Crystal, Space group, System, experiment, Functional, Remark, Result
LiLu₂O₆Ru, "P2₁/c, #14", "ε_[010] = -0.8%, uniaxial", -, PBEsol, doubtful: the gap is so narrow that the bands may be crossed or inverted, theoretical VBM–CBM gap 0.07 eV
carbon bisulfide, "R-3c, #167", P = 2 GPa, -, r2SCAN+D3(BJ), -, volume change -16.30 %
As₂Ga₅N₆Sb₃, "P3m1, #156", same cell size and shape as Ga₅Al₃N₆As₂, -, r2SCAN-L, -, density of states N(E) averaged over approximately E_F ± 0.4 eV 0.175 states/eV per atom
SnGe, Cm, -, -, r2SCAN+D3(BJ), -, volume per atom 28.3 Å3/atom
As₄BeMgSi₂, "I-4, #82", -, -, PBEsol, -, bulk elastic modulus 71 GPa
Ba₄H₄SeTe, "Cmmm, #65", -, -, r2SCAN, -, mass per unit volume 4.893 g/cm3; mean distance to the closest neighbouring atom 2.845 Å; cell length a 6.094 Å; unit cell dimension b 13.89 Å; c-axis length 6.095 Å; average bond length from Te to its 20 closest atoms 3.937 Å
BGaP₂, "R3m, #160", "ε_[1-100] = +1.5%, uniaxial", -, HSE06+D3(BJ), -, theoretical lowest direct band-gap energy E_dir 1.962 eV
L12 Fe₃Ge, -, "[111] axis strained by -3%, remaining dimensions unchanged", "unstrained Fe3Ge (cubic L1_2 (ε1), Pm-3m): saturation moment per atom 1.65 μB (0 K)", LDA, -, net magnetization 1.52 Bohr magnetons per atom
Ga₂Se₂Zn, "R-3m, #166", -, -, LDA, -, E_form -0.19 eV/atom
C₃HfSi₂, "P3m1, #156", -, -, MS1, -, volume per atom 12.1 Å3/atom
Ag₂Cl₄CsTl, "P2/m, #10", -, -, PBEsol, -, volume per atom 26.4 Å3/atom
CaSe₃, "Pc, #7", -, -, HSE06, -, volume per atom 26.3 Å3/atom
zinc-blende indium monophosphide, -, "[110] axis strained by +2.4%, remaining dimensions unchanged", -, PET-MAD-S 1.6 (machine-learned potential), -, "E(ε) − E(0) 4.788 meV atom⁻¹; σ (uniaxial, tension positive) 2.520 GPa"
Be₄TiZr, "Immm, #71", +1% (001) biaxial strain, -, SOGGA, -, density of states N(E) averaged over approximately E_F ± 0.2 eV 0.563 states/eV per atom; E(ε) − E(0) 2.103 meV atom⁻¹; average in-plane stress (tensile positive) 2.725 GPa
Ga₂PdPtZr₂, "P-6m2, #187", -, -, r2SCAN, -, density of states N(E) averaged over approximately E_F ± 0.2 eV 0.575 states/eV per atom; direction-averaged Drude plasma frequency 5.461 eV; Drude plasma frequency for light polarized in the basal plane 3.708 eV; c-axis Drude plasma frequency 7.871 eV; direction-averaged ρλ 10.10 10⁻¹⁶ Ω m²; in-plane ρ_0 × λ (⊥ c) 22.55 10⁻¹⁶ Ω m²
Pt₃Ru₂, "R-3m, #166", +1.6% (0001) biaxial strain, -, PET-OMat-S (machine-learned potential), -, E(ε) − E(0) 11.36 meV atom⁻¹; average in-plane stress (tensile positive) 7.425 GPa